Computed values

| Compound | System | Method | Remark | Net Rh growth per cycle (400 °C) [atoms/nm²] |
|---|---|---|---|---|
| thermal ALD of Rh on Rh(211) from Rh(CH2CHCHCH2)Cp, then O3, then H2 | doses: 10 Pa for 2 s then 100 Pa for 10 s then 100 Pa for 10 s, with 5 s purges | a mean-field microkinetic model on RPBE//rev-vdW-DF2 (worse than guessing on published processes) | this model missed its lab check; every site acts as a step edge in the model; the precursor already loosens a ligand as it lands; the model has no sink for the precursor's carbon, so any that stays limits growth; saturation is unsure, as dense layers rebuild the surface; etching; that may be false, as this functional puts deposition too far uphill; the outcome rests on a by-product's vapour pressure, which is very unsure; etching may be this functional's error | -1.1 |